formula	space group	functional	absorption of a small sphere in water (400 to 700 nm) [μm²/μm³]	absorption of a small sphere in water (700 to 1350 nm) [μm²/μm³]
Pt3Zn2Al	P-3m1, No. 164	r²SCAN	28	3.8